DFT results

| compound | space group | system | method | remark | surface energy per unit area [J/m2] |
|---|---|---|---|---|---|
| scheelite LuNbO4 | - | (001) surface plane, 8.1 Å slab | DFT (PBEsol) | - | 0.95 |
| V2TaNbO8 | Immm | (001) surface, 10.0 Å film | PET-OMat-S (machine-learned potential) | - | 0.55 |
| BaSr2Ca4 | P3m1 | (11-20) surface, 6.0 Å film | AM05 | doubtful: it includes the strain energy of another functional's geometry | 0.63 |
| PdNi2Al3 | P4/mmm | (101) surface, 8.3 Å film | DFT (PBEsol) | - | 2.21 |
| tetragonal MgTaNi2 | #123 | (110) surface plane, 8.7 Å slab | r2SCAN meta-GGA | - | 1.76 |
| tetragonal ordered BaSe0.5Te0.5 | #123 | (110) surface plane, 13.5 Å slab | PET-OMat-S (machine-learned potential) | - | 0.24 |
| tetragonal NiCu3 | #139 | (100) surface plane, 8.9 Å slab | HSE06 hybrid DFT | doubtful: it includes the strain energy of another functional's geometry | 1.65 |
| rhombohedral Mg5In | #155 | (10-10) surface plane, 4.7 Å slab | WC | doubtful: it includes the strain energy of another functional's geometry | 0.88 |
| orthorhombic HfRhAl | #62 | (100) surface plane, 12.6 Å slab | PET-OMAD-S (machine-learned potential) | - | 1.95 |
| tetragonal VNbO4 | #88 | (001) surface plane, 10.1 Å slab | PET-OMat-S (machine-learned potential) | doubtful: the cells may differ in a second way, such as a distortion that only some of them made, so their differences needn't come from the stated change | 0.31 |
| orthorhombic ZrIrSi | #62 | (100) surface plane, 9.8 Å slab | r2SCAN+SOC | doubtful: it includes the strain energy of another functional's geometry | 2.61 |
| tetragonal FeCo5Zn2 | #139 | (100) surface plane, 5.9 Å slab | r2SCAN meta-GGA | doubtful: it includes the strain energy of another functional's geometry | 2.15 |
| tetragonal Mg2Rh2Al | #127 | (100) surface plane, 12.6 Å slab | rMS-RPBEl | doubtful: it includes the strain energy of another functional's geometry | 1.86 |
| rhombohedral CuAl3 | #166 | (11-20) surface plane, 7.0 Å slab | DFT-LDA | doubtful: it includes the strain energy of another functional's geometry | 1.32 |
| CsMgInAs2 | C2/m | (010) surface, 4.4 Å film | DFT (PBEsol) | - | 0.43 |
| tetragonal MgAc2O4 | #139 | (100) surface plane, 9.8 Å slab | HSE06 hybrid DFT | - | 1.13 |